r2SCAN predicts that an O atom (bonded to 3 In and 1 Zn; 3.71 Å from the defect) at interstitial H (charge +1; as a hydroxyl; nearest metals In at 2.6 Å, Zn at 2.6 Å, In at 2.7 Å, In at 3.1 Å and In at 3.2 Å) in amorphous InZnO_x (In/Zn = 2/1) (remark: not checked against measurements; a learned potential made the glass; includes a lasting rearrangement of the glass; without the cell's charged background, about 0.2 eV higher per unit of positive charge; with the core hole its sign may differ) has an initial-state O 1s binding-energy shift (relative to its element's mean in the defect-free film) of -0.05 eV and an initial-state O 1s binding-energy shift (relative to the same atom without the defect) of 0.17 eV.

r2SCAN predicts that a 180° ferroelectric domain wall lying in the (11-20) plane of wurtzite GaN (armchair IDB, -3% biaxial strain in the c-plane) (remark: not checked against measurements) has a wall energy of 447 mJ/m², a barrier for the whole wall to move one step of 401.7 mJ/m² and a change in polarization across the wall of 292.7 μC/cm².